Calculated properties

zinc-blende silicon carbide, H incorporated on the C sublattice, charge state +1, H relaxed off-center, resembling an interstitial–vacancy pair by r2SCAN => on-site force constant of H along the softest direction 3.0 eV/Å², middle eigenvalue of the on-site force-constant matrix of H 3.5 eV/Å², on-site force constant of H along the stiffest direction 7.9 eV/Å²
α-aluminum oxide, H incorporated on the O sublattice, charge state -1, H relaxed off-center, resembling an interstitial–vacancy pair by PBEsol => on-site force constant of H along the softest direction 3.9 eV/Å², middle eigenvalue of the on-site force-constant matrix of H 5.7 eV/Å², on-site force constant of H along the stiffest direction 14.9 eV/Å²
boron nitride (space group F4̄3m, cubic), H incorporated on the N sublattice, charge state +1, 1 unpaired electron by r2SCAN => on-site force constant of H along the softest direction 4.0 eV/Å², middle eigenvalue of the on-site force-constant matrix of H 4.2 eV/Å², on-site force constant of H along the stiffest direction 16.6 eV/Å²
diamond-cubic germanium, substitutional H atom, charge state -3, H relaxed off-center, resembling an interstitial–vacancy pair by HSE06 (remark: rough, as its electronic state depends on the k-points; rough, as an atom is too loosely held to be harmonic) => on-site force constant of H along the softest direction 0.7 eV/Å², middle eigenvalue of the on-site force-constant matrix of H 0.7 eV/Å², on-site force constant of H along the stiffest direction 14.2 eV/Å²